Simulation summary

Within rev-vdW-DF2//PBE0-D3(BJ), the gas-phase reaction iPr-dad → CH3CH(CH3)NCHCHNH + CH3CHCH2 (iPr-dad: 1,4-diisopropyl-1,4-diazabutadiene) (remark: not checked against measurements) is found to have a reaction enthalpy at 298 K of 94.3 kJ/mol.
Within r²SCAN, rhodium (Rh) (Fm-3m, no. 225) (sheared along [11-2] on (111), cell otherwise free to relax) is found to have a volume change (at 17.5% shear strain) of 1.3 %.
Within r2SCAN+rVV10 with PBEsol's Born charges and ε∞, a SrTiO3–BaTiO3 perovskite superlattice with (111) orientation (3 and 1 cation planes in turn, stress-free, space group Cm, pseudocubic axes a ≤ b ≤ c, single domain at 0 K and fixed strain) (remark: this method missed its lab check; functionals disagree over twofold along one direction; the cell is polar, so this may be a frozen ferroelectric's response; omits the quantum motion that keeps real SrTiO3 non-polar) is found to have a lowest principal static permittivity of 109, a middle principal static permittivity of 215 and a highest principal static permittivity of 291.
a free-standing (101) slab of tetragonal (P42/nmc) HfO2 with 6 cation layers (indexed on a 3.6 × 3.6 × 5.2 Å cell, bare, doped with 1 Zr for Hf per 45 Å² cell, dopants in the second cation layer) was studied in r2SCAN on r2SCAN+rVV10 geometries (remark: the same calculation in r2SCAN+rVV10 missed its lab check; the doped film is only metastable; the doped film is only metastable with the dopants in the middle), where its segregation energy from the film's middle (negative if favorable) equals 0.009 eV per Zr.
A C atom (in C2H7Si; bonded to 3 H and Si; one of 2 alike) of reacted SiHMe3 (split into C2H7Si (on Al and N) and CH3 (on Al)) on bare AlN(10-10) surface (adsorbed at a surface density of 1.08 × 10¹⁴ per cm²) was studied in r2SCAN on r2SCAN+rVV10 geometries (remark: other products may be lower), where its Bader charge of C (ground state) equals -0.79 e, its Bader charge of C (with the core hole, counting its charge) equals -1.46 e and its adsorbate's gain of Bader electrons with the core hole (which overstates the charge transfer) equals 0.16.
m-phase ZrO2 (P21/c) with a cerium content of 6.25% of all cations (film constrained in plane to the (111) net of the polar phase, biaxially strained by +3%, own lowest-energy orientation, alloy modeled by one Zr30Ce2O64 SQS) was studied in HSE06 on r2SCAN+rVV10 geometries (remark: not checked against measurements), where its highest filled level relative to the polar Pca21 film's (aligned at the anions) equals -0.16 eV and its lowest empty level relative to the polar Pca21 film's (aligned at the anions) equals 0.13 eV.
Within transition-state theory on r2SCAN+rVV10, H2 adsorbed on a full inhibitor layer of iodoethane (bound by EtI + H* → C2H5* + HI; 4.5 per nm²) on a-Al2O3 (7.2 OH/nm²) (in-plane cell area 1.11 nm²) (remark: this method missed its lab check on layers' densities and losses; one patch of a glass that a learned potential made; the slab has a lower form) is found to have a Arrhenius activation energy of molecular desorption (250 °C) of 0.02 eV, a log10 of the prefactor of molecular desorption in s⁻¹ (250 °C) of 13.2, a log10 of the rate constant of molecular desorption in s⁻¹ (150 °C) of 12.9, a log10 of the rate constant of molecular desorption in s⁻¹ (250 °C) of 13.0, a log10 of the rate constant of molecular desorption in s⁻¹ (350 °C) of 13.0 and a log10 of the rate constant of molecular desorption in s⁻¹ (450 °C) of 13.0.
Within rev-vdW-DF2//r2SCAN+rVV10, the reaction Cl* + H* → HCl(g) (recombinative desorption) at neighbouring atoms of two dimers in one row (Si-Cl and Si-H) on otherwise clean Si(001)-2×1, with one Ge atom just under the site (2.36 nm² cell) (remark: r2SCAN+rVV10 missed its lab check on barriers; no saddle was found) is found to have an activation barrier of 2.35 eV.